Computed values

DFT-PBE gives Vac(Sn)^× (4-fold site) in gamma-Sn3N4 (supercell of 28 atoms, under tin-rich conditions) (remark: doubtful: it includes the strain energy of another functional's geometry) a defect formation energy of 7.90 eV.